Simulation summary

Li2Be2GeS (P4mm)
functional: DFT (LDA)
average volume per atom: 13 Å³/atom

PdCo$_{5}$ (R32), uniaxially strained by -2% along [1$\bar{1}$00]
functional: DFT (PBEsol)
average transverse strain: 0.632 %

ordered W$_{0.75}$Mo$_{0.25}$O$_{3}$ (P4)
functional: DFT (PBEsol)
length of lattice vector a: 5.224 Å
lattice parameter c: 7.922 Å
D$_{calc}$: 6.448 g/cm³
⟨d$_{NN}$⟩: 1.818 Å
distance from molybdenum to the closest atom in its first coordination shell: 1.726 Å
maximum first-shell bond length around molybdenum: 1.892 Å

ZnLa (Pm$\bar{3}$m)
functional: DFT (r2SCAN)
density of states N(E) averaged over approximately E$_{F}$ ± 0.2 eV: 0.997 states/eV per atom
avg. Fermi velocity v$_{F}$: 4.171 10⁵ m/s

GaYN$_{2}$ (R$\bar{3}$m)
functional: optB88-vdW
bulk modulus B: 171 GPa

TiNb$_{2}$Ta$_{2}$C$_{5}$ (Cm), -2.4% (010) biaxial strain
functional: DFT (PBE)
maximum first-shell bond length around niobium: 2.253 Å
out-of-plane strain ε$_{⊥}$ for the (010) orientation: 1.487 %

Zr$_{2}$NbGaH$_{6}$ (Amm2), P = 1.5 GPa
functional: DFT (r2SCAN)
density of states N(E) averaged over approximately E$_{F}$ ± 0.2 eV: 0.352 states/eV per atom

HfSSe (P2/m)
functional: DFT (PBEsol)
remark: doubtful: it includes the strain energy of another functional's geometry
formation enthalpy: -1.5 eV per atom